[PBE] CdPb5S4Se2 [C2/m]: hole conductivity effective mass (directional harmonic mean) = 0.260 m_0
[PBEsol] As4BrClI2Se4, free-standing 2D crystal, +2.25% uniaxial strain along a shortest lattice vector, other dimensions held (remark: doubtful: the k-points may have missed a band edge, or a crossing of bands): conduction-band effective mass = 0.24 m_0
[PBEsol] KInS2 [R-3m], +1.5% biaxial strain in the (0001) plane, other dimensions held: conduction-band effective mass = 0.20 m_0
[PBE] Co2Fe3Pt [P-3m1]: E_f = -0.05 eV atom⁻¹
[PET-OMat-S (machine-learned potential)] Ti4NiCu3Al4 [Pm]: E_f = -0.35 eV atom⁻¹
[PBEsol] Al4O8Sn [C2/m] (remark: without LO-TO splitting): maximum zone-center phonon frequency (no LO-TO splitting) = 843 cm-1
[GW (G₀W₀@PBE)] AlIn2P3 [P3m1], on the lattice of In2AlAs3: calculated minimum vertical band gap = 1.056 eV
[r2SCAN] CSi9 [I-4], +4.5% shear strain between [100] and [001]: average nearest-neighbor distance ⟨dNN⟩ = 2.128 angstrom, shortest Si–X distance (X in the first shell) = 1.928 angstrom, maximum distance from Si to its first-shell neighbors = 2.388 angstrom